Sr7NiPt2O12 (R32) by PBE+U => lattice constant a 9.785 Å, lattice constant c 11.68 Å